First-principles data

TlPdH₂Cl₈ [P1̄, #2]; r²SCAN+rVV10; average Tl Bader charge 1.37 e; average Pd Bader charge 0.96 e; average H Bader charge 0.41 e; average Cl Bader charge -0.40 e
Pa₈HfS₁₇ [C2/m, #12]; r²SCAN; average Pa Bader charge 2.21 e; average Hf Bader charge 2.17 e; average S Bader charge -1.17 e